surface-fluorinated rutile-type SnO2(110) with an areal F density of 9.3 nm⁻², reaction Sn* + 4 F* + 2 NMe3(g) → Sn vacancy + SnF4(NMe3)2(g) at a top Sn atom (originally bonded to 5 O and 1 F), 1.29 nm² cell by HSE06-D3(BJ)//r2SCAN+rVV10 (remark: not checked against measurements; sensitive to the slab's thickness) → overall reaction energy per atom removed 3.06 eV
YF3(010), reaction Y* + 3 F* + CO(g) → Y vacancy + YF3(CO)(g) at a top Y atom (originally bonded to 8 F), 1.66 nm² cell by HSE06-D3(BJ)//r2SCAN+rVV10 (remark: not checked against measurements) → overall reaction energy per atom removed 5.45 eV
fluorinated monoclinic ZrO2(-111) surface at a F coverage of 18.0 nm⁻², reaction Zr* + 4 F* + 3 Hacnac(g) → Zr vacancy + ZrF(acnac)3(g) + 3 HF(g) (acnac = 4-iminopent-2-en-2-olate) at a top Zr atom (originally bonded to 6 F; already out on the surface, 6.4 Å from its lattice site), in a rebuilt form of the surface, 1.33 nm² cell by r2SCAN+rVV10 (remark: this method missed its lab check on which materials etch; the last uptake includes an O atom's return to its site; the surface has many rebuilt forms, and lower ones may exist; the surface is metastable, as it has a lower form) → overall reaction energy per atom removed 2.96 eV
(110) surface of MgF2, reaction Mg* + 2 F* + 2 N2H4(g) → Mg vacancy + MgF2(N2H4)2(g) at a top Mg atom (originally bonded to 5 F), 1.58 nm² cell by ωB97M-V//r2SCAN+rVV10 (remark: not checked against measurements) → overall reaction energy per atom removed 3.38 eV
(001) surface of CuCl2, reaction Cu* + 2 Cl* + H(Me2amd)(g) → Cu vacancy + CuCl(Me2amd)(g) + HCl(g) (Me2amd = N,N'-dimethylacetamidinate) at a top Cu atom (originally bonded to 4 Cl), 1.67 nm² cell by rev-vdW-DF2//r2SCAN+rVV10 (remark: r2SCAN+rVV10 missed its lab check on which materials etch; a lower magnetic state may exist; its electronic state is in doubt) → overall reaction energy per atom removed 2.81 eV
NiF2(110), reaction Ni* + 2 F* + 2 HCOOH(g) → Ni vacancy + Ni(HCOO)2(g) + 2 HF(g) at a top Ni atom (originally bonded to 5 F), 1.20 nm² cell by HSE06-D3(BJ)//r2SCAN+rVV10 (remark: r2SCAN+rVV10 missed its lab check on which materials etch; another spin state is close in energy) → overall reaction energy per atom removed 4.40 eV
ScF3 (100) facet at its site of sixfold coordination, reaction Sc* + 3 F* + CO(g) → Sc vacancy + ScF3(CO)(g) at a top Sc atom (originally bonded to 6 F), 1.62 nm² cell by r2SCAN+rVV10 (remark: not checked against measurements; includes a rearrangement of the surface; the vacancy's form may be peculiar to r2SCAN+rVV10) → overall reaction energy per atom removed 3.95 eV
SnF4(001), reaction Sn* + 4 F* + 2 C2H6(g) → Sn vacancy + SnF2(C2H5)2(g) + 2 HF(g) at a top Sn atom (originally bonded to 6 F), 1.65 nm² cell by RPBE//r2SCAN+rVV10 (remark: r2SCAN+rVV10 missed its lab check on which materials etch) → overall reaction energy per atom removed 2.56 eV
(111) surface of SrF2, reaction Sr* + 2 F* + 2 SiI4(g) → Sr vacancy + SrI2(g) + 2 SiFI3(g) at a top Sr atom (originally bonded to 7 F), 1.29 nm² cell by ωB97M-V//r2SCAN+rVV10 (remark: r2SCAN+rVV10 missed its lab check on which materials etch) → overall reaction energy per atom removed 4.84 eV
CuCl(110), reaction Cu* + Cl* + NMe3(g) → Cu vacancy + CuCl(NMe3)(g) at a top Cu atom (originally bonded to 3 Cl), 1.60 nm² cell by RPBE//r2SCAN+rVV10 (remark: not checked against measurements; the whole slab distorted, so it may not be the real surface) → overall reaction energy per atom removed 0.03 eV
GaF3 (bulk) [R-3c], etch reaction GaF3(s) + pyridine(g) → GaF3(py)(g) (py = pyridine) by r2SCAN+rVV10 → overall reaction energy per atom removed 1.06 eV
α-AlF3(01-12), five-coordinated site, reaction Al* + 3 F* + 2 iPrOH(g) → Al vacancy + AlF(OiPr)2(g) + 2 HF(g) at a top Al atom (originally bonded to 5 F), 1.92 nm² cell by ωB97M-V//r2SCAN+rVV10 (remark: r2SCAN+rVV10 missed its lab check on which materials etch) → overall reaction energy per atom removed 6.37 eV
bulk PbF2 [Fm-3m], etch reaction PbF2(s) + 2 H(Me2amd)(g) → Pb(Me2amd)2(g) + 2 HF(g) (Me2amd = N,N'-dimethylacetamidinate) by rev-vdW-DF2//r2SCAN+rVV10 (remark: only r2SCAN+rVV10 has a lab check's verdict) → overall reaction energy per atom removed 2.81 eV
bulk La2O3 [P-3m1], etch reaction 1/2 La2O3(s) + 3 CH3COOH(g) → La(CH3COO)3(g) + 1.5 H2O(g) by rev-vdW-DF2//r2SCAN+rVV10 (remark: only r2SCAN+rVV10 has a lab check's verdict) → overall reaction energy per atom removed 0.05 eV
(100) surface of HfF4, reaction Hf* + 4 F* + 3 H2O(g) → Hf vacancy + HfF(OH)3(g) + 3 HF(g) at a top Hf atom (originally bonded to 6 F), 1.52 nm² cell by RPBE//r2SCAN+rVV10 (remark: r2SCAN+rVV10 missed its lab check on which materials etch) → overall reaction energy per atom removed 2.52 eV
β-ZrF4(100) with one additional formula unit of ZrF4, reaction Zr* + 4 F* + en(g) → ZrF4(en)(g) (en = ethylenediamine) at the added Zr atom (originally bonded to 6 F), 1.54 nm² cell by RPBE//r2SCAN+rVV10 (remark: not checked against measurements) → overall reaction energy per atom removed -1.30 eV
(110) face of alpha-PdCl2, reaction Pd* + 2 Cl* + 2 C2H6(g) → Pd vacancy + Pd(C2H5)2(g) + 2 HCl(g) at a top Pd atom (originally bonded to 4 Cl), 1.55 nm² cell by r2SCAN+rVV10 (remark: this method missed its lab check on which materials etch) → overall reaction energy per atom removed 6.58 eV
MnCl2 (bulk) [R-3m], etch reaction MnCl2(s) + CF3COOH(g) → MnCl(CF3COO)(g) + HCl(g) by r2SCAN+rVV10 → overall reaction energy per atom removed 2.50 eV
bulk LaCl3 [P63/m], etch reaction LaCl3(s) + en(g) → LaCl3(en)(g) (en = ethylenediamine) by HSE06-D3(BJ)//r2SCAN+rVV10 (remark: only r2SCAN+rVV10 has a lab check's verdict) → overall reaction energy per atom removed 1.54 eV
fluorinated β-phase Ga2O3(010) with 11.6 F per square nanometre, reaction Ga* + 3 F* + 2 THF(g) → Ga vacancy + GaF3(THF)2(g) at a top Ga atom (originally bonded to 3 F and 2 O), 1.37 nm² cell by ωB97M-V//r2SCAN+rVV10 (remark: not checked against measurements; the surface is metastable, as it has a lower form) → overall reaction energy per atom removed 2.61 eV
InF3 (bulk) [R-3c], etch reaction InF3(s) + iPrOH(g) → InF2(OiPr)(g) + HF(g) by r2SCAN+rVV10 → overall reaction energy per atom removed 3.80 eV
CaF2(111), reaction Ca* + 2 F* + 2 PMe3(g) → Ca vacancy + CaF2(PMe3)2(g) at a top Ca atom (originally bonded to 7 F), 1.52 nm² cell by r2SCAN+rVV10 (remark: not checked against measurements) → overall reaction energy per atom removed 4.88 eV
CrF3 (bulk) [R-3c], etch reaction CrF3(s) + 3 Hacac(g) → Cr(acac)3(g) + 3 HF(g) by ωB97M-V//r2SCAN+rVV10 (remark: only r2SCAN+rVV10 has a lab check's verdict) → overall reaction energy per atom removed 1.21 eV
LiF (bulk) [Fm-3m], etch reaction LiF(s) + Htfac(g) → Li(tfac)(g) + HF(g) (tfac = trifluoroacetylacetonate) by HSE06-D3(BJ)//r2SCAN+rVV10 (remark: only r2SCAN+rVV10 has a lab check's verdict) → overall reaction energy per atom removed 2.20 eV
CaO (bulk) [Fm-3m], etch reaction CaO(s) + 2 HCl(g) + 2 CO(g) → CaCl2(CO)2(g) + H2O(g) by r2SCAN+rVV10 → overall reaction energy per atom removed 0.10 eV
F-covered bixbyite Y2O3(111) with 3.1 F atoms per nm², reaction Y* + 3 F* + 3 Si(CH3)3(OCH3)(g) → Y vacancy + Y(OCH3)3(g) + 3 SiF(CH3)3(g) at a top Y atom (originally bonded to 3 O and 3 F), 1.94 nm² cell by RPBE//r2SCAN+rVV10 (remark: r2SCAN+rVV10 missed its lab check on which materials etch) → overall reaction energy per atom removed 6.11 eV
Al2O3 (bulk) [R-3c], etch reaction 1/2 Al2O3(s) + 3 HCl(g) + 2 THF(g) → AlCl3(THF)2(g) + 1.5 H2O(g) by ωB97M-V//r2SCAN+rVV10 (remark: only r2SCAN+rVV10 has a lab check's verdict) → overall reaction energy per atom removed -0.82 eV
CoCl2(10-14) with one added CoCl2 unit, reaction Co* + 2 Cl* + 2 PEt3(g) → CoCl2(PEt3)2(g) at the added Co atom (originally bonded to 4 Cl), 1.49 nm² cell by r2SCAN+rVV10 (remark: not checked against measurements; another spin state is close in energy) → overall reaction energy per atom removed -1.82 eV
Fe(110) slab with an adatom, reaction Fe* + 2 HCl(g) + CO(g) → FeCl2(CO)(g) + H2(g) at the added Fe atom (originally bonded to 4 Fe), 1.44 nm² cell by RPBE//r2SCAN+rVV10 (remark: not checked against measurements) → overall reaction energy per atom removed -0.96 eV
(110) surface of ZnF2, reaction Zn* + 2 F* + CH3COOH(g) → Zn vacancy + ZnF(CH3COO)(g) + HF(g) at a top Zn atom (originally bonded to 5 F), 1.65 nm² cell by r2SCAN+rVV10 (remark: this method missed its lab check on which materials etch) → overall reaction energy per atom removed 3.81 eV
CoF2 (bulk) [P42/mnm], etch reaction CoF2(s) + HCl(g) → CoFCl(g) + HF(g) by RPBE//r2SCAN+rVV10 (remark: only r2SCAN+rVV10 has a lab check's verdict) → overall reaction energy per atom removed 1.04 eV
(111) surface of CdF2, reaction Cd* + 2 F* + Ga(NMe2)3(g) → Cd vacancy + CdF(NMe2)(g) + GaF(NMe2)2(g) at a top Cd atom (originally bonded to 7 F), 1.50 nm² cell by r2SCAN+rVV10 (remark: this method missed its lab check on which materials etch) → overall reaction energy per atom removed 4.63 eV